1. Ge dangling bond back-bonded to three Ge atoms near the GeO$_{2}$/Ge(001) interface, 1.5 Å into the Ge from interface 2, total charge 0, reaction: Ge• + HCl → Ge-Cl + H: RPBE (remark: one path at one site in one model; the released atom ends up bonded, not free; an end point may not be fully relaxed; the path dips below its start; the reactants have a lower arrangement; not checked against measurements) initial-state energy, E$_{IS}$, with the lone neutral dangling bond and HCl in the gas phase as the energy zero 2.07 eV